DFT results

(001)-oriented Bi2SO6 surface in C2/c, d_slab = 11.7 Å
functional: HSE06 hybrid DFT
computed smallest direct gap: 4.553 eV

eulytite (bismuth orthosilicate), zirconium atom occupying a bismuth lattice site (Zr(Bi)), substituted fraction x = 1/8
functional: optPBE-vdW
remark: doubtful: it includes the strain energy of another functional's geometry
energy of substitution: -3.2 eV

Co2AlSi, (110)-oriented slab, thickness: approx. 8 Å, indexing: ordered cell, substitution: Zn for outermost Al
functional: HSE06 hybrid DFT
computed VBM–CBM gap: 0.0 eV

hcp elemental iron, substitutional platinum (Pt(Fe)), substituted fraction x = 1/36
functional: GGA-PBEsol
remark: doubtful: it relaxed to a cell whose proportions differ from the given one's by over 8%
electronic DOS in a window of about ±0.4 eV centered on the Fermi energy: 1.222 states/eV per atom
spin polarization P close to the Fermi level: 0.82 %
net spin magnetic moment per cell: 1.487 Bohr magnetons
maximum spin magnetic moment on a single atom: 1.004 Bohr magnetons

Y2AuZn7 in P-4m2
functional: r2SCAN meta-GGA
a-axis length: 4.031 angstrom
lattice constant c: 11.06 angstrom

SnS2 (stannic sulfide) in I41/amd, carbon atom occupying a sulfur lattice site (C(S)), substituted fraction x = 1/16
functional: DFT-LDA
remark: doubtful: it includes the strain energy of another functional's geometry
energy of substitution: 5.5 eV

KTl2TaSe4 in I-42m
functional: GGA-PBEsol
direction-averaged optical dielectric constant: 6.933
n_avg (long-wavelength limit, mean over directions): 2.633

W2TiMoTe8 in P3m1, chromium atom occupying a tungsten lattice site (Cr(W)) (site 1 of 2), substituted fraction x = 1/6
functional: rVV10
electronic DOS in a window of about ±0.4 eV centered on the Fermi energy: 0.324 states/eV per atom
spin polarization P close to the Fermi level: -5.09 %
net spin magnetic moment per cell: 0.102 Bohr magnetons
maximum spin magnetic moment on a single atom: 1.101 Bohr magnetons

Zr5CoPb3 in P63/mcm, gold atom occupying a cobalt lattice site (Au(Co)), substituted fraction x = 1/4
functional: r2SCAN meta-GGA
electronic DOS in a window of about ±0.4 eV centered on the Fermi energy: 0.741 states/eV per atom
spin polarization P close to the Fermi level: 2.86 %
net spin magnetic moment per cell: 3.391 Bohr magnetons
maximum spin magnetic moment on a single atom: 1.557 Bohr magnetons

Mg5Rh4In in P4/mmm, neutral native magnesium interstitial (Mg(i)), 40-atom cell, μi = μi(pure element)
functional: BEEF-vdW
remark: doubtful: it includes the strain energy of another functional's geometry
formation energy E_f: 3.7 eV

La5Ir2 in C2/c
functional: r2SCAN meta-GGA
computed VBM–CBM gap: 0.0 eV

(11-20)-oriented MgV4AlC2 surface in P-6m2, d_slab = 7.3 Å
functional: r2SCAN meta-GGA
electronic DOS in a window of about ±0.2 eV centered on the Fermi energy: 0.722 states/eV per atom

V2PdAu5 in I4/mmm
functional: HSE06 hybrid DFT
electronic DOS in a window of about ±0.4 eV centered on the Fermi energy: 0.374 states/eV per atom
spin polarization P close to the Fermi level: 27.64 %
maximum spin magnetic moment on a single atom: 2.673 Bohr magnetons

Y2AuZn3Ga4 in C222, cadmium atom occupying a gallium lattice site (Cd(Ga)) (site 1 of 3), substituted fraction x = 1/12
functional: r2SCAN meta-GGA
a-axis length: 5.874 angstrom
lattice constant b: 5.878 angstrom
lattice constant c: 10.71 angstrom
average distance from the dopant site to its 4 nearest neighbors: 2.619 angstrom
relative variation of the volume per atom: 1.050 %

NiTl2PbO6 in C2, neutral thallium vacancy (V(Tl)), calculated in a cell of 30 atoms
functional: PBEsol+DMFT
largest long-lived d-shell local moment in the paramagnetic state: 1.083 Bohr magnetons
maximum instantaneous local moment of a d shell: 1.383 Bohr magnetons

BaCdP2O7 (barium cadmium diphosphate) in P-1, calcium atom occupying a barium lattice site (Ca(Ba)), substituted fraction x = 1/4
functional: GGA-PBEsol
remark: doubtful: the cell isn't fully relaxed
computed largest energy gap near the Fermi level: 3.803 eV
computed occupied-unoccupied gap: 3.803 eV

MgLaNO in Pca21
functional: DD-r2SCANH
computed largest energy gap near the Fermi level: 3.065 eV
computed occupied-unoccupied gap: 3.065 eV

(10-10)-oriented SrPt2CuSi2 surface in P-3m1, d_slab = 14.4 Å
functional: mBEEF
WF: 4.5 eV

MgZrZn2, (110)-oriented slab, around 12 angstroms thick, outermost magnesium swapped out for lithium
functional: DFT-LDA
electronic DOS in a window of about ±0.2 eV centered on the Fermi energy: 0.636 states/eV per atom

AgAlO2 in Pna21, H substituting for O (2-fold site), 1 in 16
functional: MACE-MPA-0+D3(BJ) (machine-learned potential)
energy of substitution: 4.3 eV

Ba2Pt2In in C2/c
functional: r2SCAN meta-GGA
mean atomic volume: 28 Å3/atom

Ba2ScSnO6 in Fm-3m
functional: GGA-PBEsol
electronic DOS in a window of about ±0.4 eV centered on the Fermi energy: 0.707 states/eV per atom

Ir3Cu in P4/mmm, rhodium atom occupying an iridium lattice site (Rh(Ir)) (next to 12 Ir), doped with 4.17% rhodium
functional: HSE06 hybrid DFT
electronic DOS in a window of about ±0.4 eV centered on the Fermi energy: 0.588 states/eV per atom

FePt3Ni4 in Immm, (010) surface, 7.5 Å film
functional: HSE06 hybrid DFT
remark: doubtful
WF: 4.6 eV